When the interface between Ru(0001) and Sc₂Si₂O₇(111) is calculated with r2SCAN+rVV10, the interfacial spacing d is 2.05 Å. When C2/m As₂Te₃(201) on a F-43m GaSb(110) substrate is calculated with r2SCAN+rVV10, the work of interfacial separation is 0.297 J m-2, the minimum interfacial distance is 2.73 Å and the interface dipole potential step ΔV is -0.0784 eV. We ran r2SCAN+rVV10 with HSE06 band edges on the P-42₁m BaS₃(100)/Pnma MoO₃(100) heterojunction and found that its valence-band offset (film minus the substrate) is 2.38 eV and its conduction-band offset (film minus the substrate) is 1.63 eV. When P4/mmm TiAl(101) on P42/mnm Bi2MgO6(100), fit 2 is calculated with r2SCAN+rVV10 with HSE06 band edges (remark: this method failed a lab check: a barrier's change between two metals on one substrate), the Schottky barrier height for electrons is -0.713 eV and the Schottky barrier height for holes is 1.78 eV. We ran r2SCAN+rVV10 on R-3c Al₂O₃(01-12) on a P4₂/mnm SnO₂(100) substrate, coincidence cell 2 and found that its work of interfacial separation is 1.76 J m-2, its minimum interfacial distance is 1.83 Å and its interface dipole potential step ΔV is -1.71 eV. When monolayer Mo₀.₇₅W₀.₂₅Se₂ stacked on monolayer GeSe is calculated with HSE06 with r2SCAN's spin-orbit shift, the calculated energy gap of the bottom layer is 1.82 eV and the calculated energy gap of the top layer is 1.78 eV. We ran r2SCAN+rVV10 with HSE06 band edges on Pm-3m RuAl(110) on Fd-3m Mg2GeO4(110) (remark: this method failed a lab check: a barrier's change between two metals on one substrate) and found that its Schottky barrier height for electrons is 1.48 eV and its Schottky barrier height for holes is 3.77 eV. When Pmmn Cu₃Ge(001) on a P-3m1 Pr₂O₂S(01-11) substrate is calculated with r2SCAN+rVV10 (remark: this method failed a lab check: work of separation), the work of interfacial separation is 0.868 J m-2. When a TiSi₂/AlAs(110) Schottky junction is calculated with r²SCAN, the interface energy is 1.44 J m-2. When CuZrGeSi (space group P4/nmm) is calculated with r²SCAN, the bulk modulus is 131 GPa. We ran r2SCAN+rVV10 on P6₃/mmc MnAs(10-10) on a R32 Ni₃S₂(10-11) substrate, coincidence cell 2 and found that its work of interfacial separation is 1.00 J m-2, its minimum interfacial distance is 2.29 Å and its contact potential difference V_CPD is 0.199 eV. When P6₃/mmc SrCuAs(0001) on a R-3m LaCuO₂(01-12) substrate is calculated with r2SCAN+rVV10, the work of interfacial separation is 0.628 J m-2, the minimum interfacial distance is 2.38 Å and the interface dipole potential step ΔV is -0.339 eV. When Pm-3n W(100) on a Fm-3m NbN(100) substrate is calculated with r2SCAN+rVV10, the work of interfacial separation is 3.49 J m-2, the minimum interfacial distance is 2.08 Å and the contact potential difference V_CPD is 2.26 eV. When Fm-3m Pt(100) on a Pnma Sb₂S₃(101) substrate, coincidence cell 3 is calculated with r2SCAN+rVV10, the minimum interfacial distance is 2.20 Å and the interface dipole potential step ΔV is 0.248 eV. When the P4/nmm PrOCl(001)/I-4 Cu₂ZnSnSe₄(001) heterojunction, coincidence cell 2 is calculated with r2SCAN+rVV10 with HSE06 band edges (remark: 4f levels left out), the valence-band offset (film minus the substrate) is -2.31 eV and the conduction-band offset (film minus the substrate) is 2.82 eV. We ran r2SCAN+rVV10 with HSE06 band edges on the F-43m ZnS(110)/Pm-3m SrTiO₃(110) heterojunction, coincidence cell 4 and found that its valence-band offset (film minus the substrate) is 1.50 eV and its conduction-band offset (film minus the substrate) is 1.57 eV.